According to r2SCAN+U, CaVO2 (space group R-3m) has a magnetisation with non-collinear order allowed of 0.00 T and an energy of the FM state above the lowest magnetic order (collinear or noncollinear) of 136 meV per magnetic atom.